Calculated properties

At the WC level, a neutral interstitial H atom (H<sub>i</sub>) in tetragonal La<sub>2</sub>Pt<sub>4</sub>AuSn<sub>3</sub> (P-4m2) (30-atom cell) shows a mean density of states in a window of roughly ±0.4 eV centred on E<sub>F</sub> of 0.566 states/eV per atom.

At the BEEF-vdW level, tetragonal LaRuAsO (P4/nmm) shows a mean density of states in a window of roughly ±0.4 eV centred on E<sub>F</sub> of 0.329 states/eV per atom.

At the HSEsol level, Hf substituting for Sc in Heusler ScCu2Ga (Fm-3m) (1 in 8) shows a mean density of states in a window of roughly ±0.4 eV centred on E<sub>F</sub> of 0.222 states/eV per atom.

According to DFT-LDA, a neutral interstitial C atom (C<sub>i</sub>) in tetragonal AgSn<sub>2</sub> (I4/mmm) (27-atom cell) has a mean density of states in a window of roughly ±0.4 eV centred on E<sub>F</sub> of 0.393 states/eV per atom.

According to TPSS, a Pd atom occupying a Mn lattice site (PdMn) in orthorhombic MnAl<sub>6</sub> (1 in 6) has a mean density of states in a window of roughly ±0.4 eV centred on E<sub>F</sub> of 0.315 states/eV per atom.

According to rMS-RPBEl, ZrNiAl-type ScRuSi has a mean density of states in a window of roughly ±0.4 eV centred on E<sub>F</sub> of 0.281 states/eV per atom.

According to r²SCAN-L, KTi3O6 (P21/m, #11) has a mean density of states in a window of roughly ±0.4 eV centred on E<sub>F</sub> of 0.421 states/eV per atom, a spin polarization ratio near the Fermi energy of 47.34 % and a largest atomic spin magnetic moment of 0.443 Bohr magnetons.

At the GGA-PBEsol level, tetragonal RhCo<sub>2</sub>Ni<sub>3</sub>Al<sub>6</sub> (P4/mmm) shows a mean density of states in a window of roughly ±0.4 eV centred on E<sub>F</sub> of 0.479 states/eV per atom, a spin polarization ratio near the Fermi energy of 5.18 % and a largest atomic spin magnetic moment of 0.394 Bohr magnetons.

At the DFT-LDA level, a neutral Cu vacancy (VCu) (next to 3 Ca and 6 In) in trigonal CaCuIn (P31m) (27-atom cell) shows a mean density of states in a window of roughly ±0.4 eV centred on E<sub>F</sub> of 0.566 states/eV per atom.

At the r²SCAN+SOC level, Sr2Ag3GaAl4 (P-4m2) shows a mean density of states in a window of roughly ±0.4 eV centred on E<sub>F</sub> of 0.427 states/eV per atom.

At the GGA-PBEsol level, tetragonal Au<sub>4</sub>In<sub>3</sub>Sb (I4/mmm) (remark: doubtful) shows a mean density of states in a window of roughly ±0.4 eV centred on E<sub>F</sub> of 0.338 states/eV per atom.

At the GGA-PBEsol level, a neutral Au vacancy (VAu) (site 2 of 3) in tetragonal Au<sub>5</sub>Ag (P4/mmm) (24-atom cell) shows a mean density of states in a window of roughly ±0.4 eV centred on E<sub>F</sub> of 0.305 states/eV per atom.

According to GGA-PBEsol, a Tl atom occupying an In lattice site (TlIn) in rhombohedral InCrO<sub>2</sub> (R-3m) (1 in 7) has a mean density of states in a window of roughly ±0.4 eV centred on E<sub>F</sub> of 0.401 states/eV per atom, a spin polarization ratio near the Fermi energy of 76.25 %, a net μ<sub>spin</sub> per cell of 19.59 Bohr magnetons and a largest atomic spin magnetic moment of 2.465 Bohr magnetons.

At the MS0 level, a neutral In vacancy (VIn) (next to 1 Ag, 12 Cu and 3 In) in monoclinic AgCu<sub>8</sub>In<sub>3</sub> (Cm) (36-atom cell) shows a mean density of states in a window of roughly ±0.4 eV centred on E<sub>F</sub> of 0.354 states/eV per atom.

According to r²SCAN, a neutral Ge vacancy (VGe) (4-fold site) in tetragonal MgLa<sub>2</sub>Ni<sub>4</sub>Ge<sub>3</sub> (P-4m2) (30-atom cell) has a mean density of states in a window of roughly ±0.4 eV centred on E<sub>F</sub> of 0.739 states/eV per atom.

According to GGA-PBEsol, an Ag atom occupying an In lattice site (AgIn) in hexagonal Hf<sub>6</sub>RuIn<sub>2</sub> (P-62m) (1 in 6) has a mean density of states in a window of roughly ±0.4 eV centred on E<sub>F</sub> of 1.064 states/eV per atom.